Computed values

O_C defect near the polar-face SiO2/4H-SiC interface, C-face (000-1) 4H-SiC/a-SiO2 interface 2, site 0.1 Å into the SiO2, bonded to 4 Si
functional: hybrid DFT (HSE06)
remark: one site in one model; this method missed its lab check
isotropic 29Si hyperfine parameter at the most spin-polarized atom in charge state +1: -358.1 MHz

complex of hydrogen with silicon-site boron close to where Si3N4 meets (001)-oriented Si, distance from interface 1 into the Si: 0.7 Å
functional: hybrid DFT (HSE06)
remark: one site in one model; this method missed its lab check
isotropic 29Si hyperfine parameter at the most spin-polarized atom in charge state +1: -261.9 MHz